crystal	system	method	remark	C44 [GPa]	C55 [GPa]	C66 [GPa]
HfO2:Sr (Pca2₁, 6.25% cation-site substitution, 3.12% of O sites vacant for charge balance)	fully relaxed (zero stress), one Hf30Sr2O62 SQS realization, single ferroelectric domain, Voigt axes 1 ∥ long lattice vector and 3 ∥ P counted from fluorite	DFT-HSE06	not checked against measurements	91	73	106